Q: What does PET-OMat-S (machine-learned potential) give for As1 Li2 O12 Sb1 Sr6 in R-3 (+1.6% biaxial strain in the (11-20) plane)?
A: The strain-induced change in total energy is 3.779 meV per atom and the avg. in-plane stress (+ = tension) is 2.588 GPa.

Q: What does rVV10 give for a two-dimensional structure of Hf1 O1 Se1 (+0.5% biaxial strain in its plane)?
A: The strain-induced change in total energy is 0.895 meV per atom and the mean normal membrane stress (tension positive) is 0.718 N/m.

Task: estimate the PET-OMat-S (machine-learned potential) result for Li2CuW2O8 in P-1 (-1.5% uniaxial strain along [100]).
Answer: strain-induced change in total energy 1.095 meV per atom and uniaxial stress σ (positive in tension) -2.044 GPa

Q: What does PET-OMAD-S (machine-learned potential) give for Hf1 O6 Si1 Sn1 in P2 (-3% uniaxial strain along [010])?
A: The strain-induced change in total energy is 1.956 meV per atom and the uniaxial stress σ (positive in tension) is -0.971 GPa.

Q: What does PBE+D3(BJ) give for Hf2 S3 Se1 in P3m1 (-1.5% biaxial strain in the (0001) plane)?
A: The strain-induced change in total energy is 5.946 meV per atom and the avg. in-plane stress (+ = tension) is -2.582 GPa.

Q: What does SevenNet-0 (machine-learned potential) give for C2 Hf1 Zr1 in P4/mmm (+1% uniaxial strain along [001], other dimensions held)?
A: The strain-induced change in total energy is 2.035 meV per atom and the uniaxial stress σ (positive in tension) is 4.968 GPa.

Task: estimate the PET-MAD-S 1.6 (machine-learned potential) result for Hf1 O4 Zr1 in P-4m2 (+2% biaxial strain in the (001) plane).
Answer: strain-induced change in total energy 15.90 meV per atom and avg. in-plane stress (+ = tension) 11.04 GPa

Q: What does GGA-PBEsol give for Ga1 In1 N2 in P-4m2 (+5.4% shear strain between [110] and [001])?
A: The strain-induced change in total energy is 12.73 meV per atom and the shear component of the stress tensor is 5.672 GPa.